Computed values

formula; space group; case; theory; remark; result
As₂Te₂S; R-3m; -; r2SCAN+D4; -; K0 35 GPa
TiHf₂O₆; P4₂/mnm; -; r2SCAN+rVV10; -; "elongation of the equilibrium morphology 1.37; particle flatness (Wulff model) 1; fractional area of the dominant set of symmetry-equivalent faces on the Wulff polyhedron 53 %; Wulff-averaged surface energy 1.38 J/m²; formation energy of a 5 nm nanoparticle -3.511 eV per atom; ECS sphericity 0.902"
AlSi28C3; I-43m; -; r2SCAN; -; K0 105 GPa
AlNb₃C; Cmcm; (130) surface; r2SCAN; -; ΔE_F* (r2SCAN) -2.175 eV
NiFe₆₄Si₆₃; Pm-3m; -; r2SCAN; the magnetic order is undecided; "maximum local magnetic moment 0.82 μ_B; spontaneous magnetization 0.02 T; magnitude of the spin polarisation of the Fermi-level density of states 22 %"
GaCo₄Mn₃; I4/mmm; -; r2SCAN; -; "transport spin polarisation Pt (negative for minority spin) 84 %; smallest unscreened plasma frequency for any polarisation direction 2.57 eV; max. eigenvalue of the ωp tensor 3.00 eV; resistivity–mean free path product 16.9 10⁻¹⁶ Ω m²; best-axis resistivity scaling figure of merit ρ0 × λ 15.1 10⁻¹⁶ Ω m²; resistivity times electron mean free path along the axis where the product is largest 22.0 10⁻¹⁶ Ω m²"
WInO₄; P-1; -; r2SCAN+rVV10; -; surface energy of the most stable facet and termination 0.27 J/m²
AlNdGe; I4₁md; -; r2SCAN; -; ΔE for the lowest-energy site swap of two unlike atoms 0.77 eV
rock-salt NbC; Fm-3m; -; r2SCAN; metallic, and in good metals electrons carry most of the heat; "electronic thermal conductivity from the Wiedemann–Franz law at 300 K 31.00 W m⁻¹ K⁻¹; mean sound velocity (Debye average) 5.80 km/s; fastest elastic wave speed in any crystal direction 9.36 km/s; slowest speed of sound in any crystal direction 4.85 km/s; Zac (polycrystalline) 68.1 MRayl; Cahill's glass limit of the phonon thermal conductivity at 300 K 1.52 W m⁻¹ K⁻¹"
AgTe2; C2/m; -; r2SCAN+rVV10; -; V/N 27.2 Å³/atom
ZnCuAgGeTe₄; I-4; -; HSE06+D3; -; V/N 27.6 Å³/atom
Bi2O2Se; I4/mmm; -; HSE06 with spin-orbit coupling; -; calculated band gap Eg 0.85 eV
Cu₁₆CaSr₇Si₈Se₃₂; P1; (-111) surface; r2SCAN; -; surface energy γ 0.32 J/m²
HgPd₅Sb; P4/mmm; -; r2SCAN; -; magnetic moment 0.00 μB per atom
ULu₂O₆; P2/c; -; r2SCAN; -; "D_calc 10.46 g/cm3; decomposition energy ΔEd (compound minus competing phases) 8 meV per atom; crystal binding energy relative to isolated atoms 7.15 eV per atom"
FeGeAsO₆; P-31c; -; HSE06; -; V/N 9.6 Å³/atom
MgSi₂B₂O₈; P-1; -; HSE06; -; calculated band gap Eg 6.63 eV
VTi₄Ge₃; P-31m; (10-10) surface; r2SCAN; -; work function Φ 4.76 eV
RbPt4Ga4; I4/m; (310) surface; r2SCAN; -; work function Φ 3.88 eV
CdCaGe; P-62m; -; r2SCAN; -; "shear modulus 41 GPa; elastic modulus 99 GPa"
SnNa₂Se₃; Cc; -; r2SCAN+rVV10; -; magnetic moment 0.00 μB per atom
VZrO₄; P2/c; -; r2SCANh; -; formation energy -3.24 eV per atom
AlCd₂AgS₄; Pmn2₁; (110) surface; r2SCAN; -; "semilocal IP 6.31 eV; electron affinity at the semilocal level 4.32 eV"
SnCd₇Mg₈Te₄Se₁₂; P1; -; HSEsol; -; V/N 28.6 Å³/atom